With PET-MAD-S 1.6 (machine-learned potential), we obtain for As3TlY2 (space group P-6m2, No. 187) a lowest optical phonon at the zone centre (negative if imaginary) of 49.01 cm⁻¹.
Calculations on As2Ga4NP (space group Pmm2, No. 25) with PBE+D3(BJ) yield a density of 4.609 g/cm³, a mean distance to the nearest neighbour of 2.137 Å, a lattice constant a of 3.817 Å, a lattice constant b of 6.622 Å, a lattice constant c of 6.751 Å and a mean distance from the Ga site to its first shell of neighbours of 2.154 Å.
With PBE+D3(BJ), we obtain for HgI4Zn (space group P-4m2, No. 115) (+1.2% (001) biaxial strain) (remark: without LO-TO splitting) a highest zone-center phonon frequency of 188 cm⁻¹.
With WC, we obtain for ZnPbSe2 (space group P4mm) (on the lattice of ZnPbS2) a density of states within about 0.2 eV of the Fermi level of 0.242 states/eV per atom and a mean Fermi velocity of 6.151 10⁵ m/s.